Simulation summary

non-crystalline Y<sub>2</sub>Si<sub>2</sub>O<sub>7</sub>, reaction Y-O + H2O → Y-OH + H-O of one molecule with one Y-O bond, at one 2.26 Å bond picked for a low product, with the attacked Y bonded to 8 O, and the leaving O to 1 Si and 2 Y at angles of 98° and 141° to the bond, with the molecule beside it, before it reacts by r2SCAN+rVV10 (remark: a learned potential made the glass; other bonds change too) → Y–O distance for the scissile bond (attacked to departing atom) 2.31 angstrom, Y–O_mol distance at the attacked Y 2.43 angstrom, distance between the O of the molecule and the transferred H 0.98 angstrom, leaving O–transferred H separation 3.18 angstrom